Crystal; Space group; Case; Functional; Result
Ni0.75Pd0.25Te2; P-3m1; random mixed crystal; r2SCAN+rVV10; "mixing energy 4.6 meV/atom; interaction parameter 0.074 eV per shared site; density 7.79 g/cm³; volume above Vegard's law 0.3 %"
LaPd0.5Ti0.5O3; Pnma; random mixed crystal; r2SCAN+U; "mixing energy -112.8 meV/atom; interaction parameter -2.256 eV per shared site; net spin moment 0.00 μB/atom; density 6.65 g/cm³; volume above Vegard's law 2.8 %"
MgCr0.75Mo0.25O4; C2/m; random mixed crystal; r²SCAN; "mixing energy 2.0 meV/atom; interaction parameter 0.065 eV per shared site; density 3.33 g/cm³; volume above Vegard's law -0.1 %"
Ni0.5Fe0.5CO3; R-3c; random alloy; r2SCAN+U; "mixing energy 2.1 meV/atom; interaction parameter 0.042 eV per shared site; net spin moment 0.00 μB/atom; density 4.15 g/cm³; volume above Vegard's law 0.0 %"
Nb3SiGa; P4/mbm; random mixed crystal; r²SCAN; "mixing energy -26.6 meV/atom; interaction parameter -0.266 eV per shared site; density 7.68 g/cm³; volume above Vegard's law -0.1 %"
AgIn0.9Ga0.1O2; R-3m; random mixed crystal; r²SCAN; "mixing energy 7.1 meV/atom; interaction parameter 0.315 eV per shared site; density 7.19 g/cm³; volume above Vegard's law -0.1 %"
CuAl0.5In0.5Te2; I-42d; random mixed crystal; r2SCAN+rVV10; "mixing energy 3.8 meV/atom; interaction parameter 0.061 eV per shared site; density 5.70 g/cm³; volume above Vegard's law 0.0 %"
W0.5Ni1.5B; I4/mcm; random alloy; r²SCAN; "mixing energy 121.0 meV/atom; interaction parameter 0.968 eV per shared site; density 10.95 g/cm³; volume above Vegard's law 2.9 %"
GdSc0.875Al0.125O3; Pnma; random mixed crystal; r²SCAN; "mixing energy 11.0 meV/atom; interaction parameter 0.505 eV per shared site; net spin moment 0.00 μB/atom; density 6.72 g/cm³; volume above Vegard's law 0.2 %"
RuGa0.267Al0.733; Pm-3m; random mixed crystal; r²SCAN; "mixing energy -4.9 meV/atom; interaction parameter -0.050 eV per shared site; density 8.70 g/cm³; volume above Vegard's law 0.0 %"
Ni1.5Fe0.5B; I4/mcm; random alloy; r²SCAN; "mixing energy 33.6 meV/atom; interaction parameter 0.269 eV per shared site; net spin moment 0.49 μB/atom; density 8.04 g/cm³; volume above Vegard's law 0.6 %"
PtS0.514Se1.486; P-3m1; random mixed crystal; r2SCAN+rVV10; "mixing energy 5.9 meV/atom; interaction parameter 0.046 eV per shared site; density 8.79 g/cm³; volume above Vegard's law 1.0 %"
Gd2SnRuO7; Fd-3m; random mixed crystal; r²SCAN; "mixing energy 11.9 meV/atom; interaction parameter 0.263 eV per shared site; density 7.72 g/cm³; volume above Vegard's law 0.1 %"
WSe0.222S1.778; P63/mmc; random mixed crystal; r2SCAN+rVV10; "mixing energy 1.1 meV/atom; interaction parameter 0.016 eV per shared site; density 7.76 g/cm³; volume above Vegard's law 0.3 %"